DFT results

GGA-PBEsol run on PtRu5(11-20) surface (P-6m2), film thickness 5.4 Å finished: work function = 4.68 eV
r²SCAN run on TaNb2CrN2 (P4/nmm), (100) surface, 9.2 Å film finished: work function = 3.74 eV
HSE run on CaNbO3(11-20) surface (R3c), film thickness 11.1 Å finished: work function = 3.17 eV
HSE run on NbW2Mo (F-43m), (110) surface, 4.5 Å film finished: work function = 4.40 eV
WC run on NbRu2Ta2W(100) surface (Cmmm), film thickness 8.9 Å finished: work function = 4.30 eV
r2SCAN+D3(BJ) run on NiPd3Se8 (C2/m), sheet, 2-layer-thick film finished: work function = 5.15 eV
r²SCAN run on MoNb(311) surface (Fd-3m), film thickness 7.7 Å finished: work function = 3.88 eV
SCAN+rVV10 run on Al4Rh3(0001) surface (R-3m), film thickness 20.2 Å finished: work function = 4.66 eV
HISS run on Fe2Ga2S5, Al substituting for Fe in a sheet, 1 in 8 (remark: not the ground state; doubtful: this k-mesh is coarse for a metal) finished: work function = 3.20 eV
vdW-DF3-opt1 run on LaYAl2 (P4/mmm), (110) surface, 15.5 Å film finished: work function = 3.23 eV
r2SCAN+SOC run on Mg2Pd3Sn2(11-20) surface (R3m), film thickness 11.2 Å finished: work function = 4.30 eV
vdW-DF-cx run on Ca3FeN3 (Cmcm), (110) surface, 12.8 Å film finished: work function = 1.61 eV
LDA run on CoSnY(100) surface (Pnma), film thickness 3.6 Å finished: work function = 3.65 eV
GGA-PBEsol run on delafossite CuO2Y(10-10) surface (R-3m), film thickness 5.1 Å finished: work function = 4.04 eV
HSE run on Mg5AgIn4 (P4/mmm), (110) surface, 4.6 Å film (remark: doubtful) finished: work function = 3.87 eV
r2SCAN+SOC run on Ru (R-3m), (0001) surface, 17.1 Å film finished: work function = 5.00 eV [lab value: Ru (P63/mmc): work function 5.52 eV (single crystal, (0001) face, photoemission)]